Computed values

We ran PBEsol on Ga3AlAs3Sb (space group R3m) (remark: without LO-TO splitting) and found that its highest Γ-point phonon frequency is 337 cm^-1.
When tetragonal AsB2Mo5 (space group I4/mcm) is calculated with PBEsol, the elastic Debye temperature θD is 499.4 K.
We ran r2SCAN on B substituting for Ge (site 2 of 2) in SnGe3O8 (space group C2) (1 in 6) and found that its total magnetic moment per cell is 1 μ_B and its highest spin magnetic moment among all atomic sites is 0.301 μ_B.
We ran PBEsol on Ge replacing Sb in enargite-type Cu3S4Sb (1 in 4) and found that its mean density of states in a window of roughly ±0.4 eV centred on EF is 0.312 states/eV per atom.
We ran r2SCAN on Co replacing Ru in tetragonal Al4Ni2RhRu (space group P4/mmm) (1 in 4) and found that its ΔE_sub is 0.5 eV.
We ran mBEEF on monoclinic Cl4In2RbTl (space group P2/m) (remark: doubtful) and found that its direction-averaged hole mass mh (harmonic mean) is 0.543 m₀.
When neutral antisite Ge on the Ca sublattice in monoclinic BaCaGeS4 (space group P2_1/m) (56-atom cell) is calculated with RS-DDH+SOC, the calculated largest gap near EF is 3.865 eV and the calculated energy gap between occupied and unoccupied states is 3.865 eV.
When Cl replacing O (site 3 of 3) in orthorhombic InLiMgO3 (space group Imm2) (1 in 15) is calculated with PBEsol, the calculated largest gap near EF is 2.213 eV and the calculated energy gap between occupied and unoccupied states is 0.000 eV.
We ran r2SCAN+D4+SOC on trigonal Cd2MgS2Te (space group P3m1) and found that its conduction-band effective mass is 0.16 m₀.
When tetragonal Cs2O13V5 (space group I4mm) is calculated with HSE06, the calculated energy gap between occupied and unoccupied states is 2.212 eV and the highest spin magnetic moment among all atomic sites is 0.707 μ_B.
We ran HSE06 on the (10-10) surface of Au3Ag3Al2 (space group P-62m) (12.5 Å film) and found that its mean density of states in a window of roughly ±0.2 eV centred on EF is 0.287 states/eV per atom.
When tetragonal GaScY (space group P4/nmm) is calculated with PBEsol, the a-axis length is 4.247 angstrom and the cell parameter along the c axis is 7.726 angstrom.
We ran HSE06 on neutral antisite Rh on the Ga sublattice (site 3 of 3) in tetragonal Ca2Ga4NiRh3 (space group P-4m2) (30-atom cell, from the pure elements) (remark: doubtful: it includes the strain energy of another functional's geometry) and found that its ΔEf is 2.2 eV.
We ran r2SCAN on a (001)-oriented surface of cubic K3S4W (space group I-43m) (7.6 Å film) and found that its electron work function is 3.1 eV.
We ran LDA on Ru5Rh3Co4 (space group P3m1) (remark: doubtful: it includes the strain energy of another functional's geometry) and found that its heat of formation is 0.1 eV/atom.
When a (100) film of YMn2GeSi (about 8 Å thick, with Cr for the outermost Mn) is calculated with PBEsol, the mean density of states in a window of roughly ±0.2 eV centred on EF is 0.641 states/eV per atom, the spin polarization P close to the Fermi level is -27.16 % and the highest spin magnetic moment among all atomic sites is 2.603 μ_B.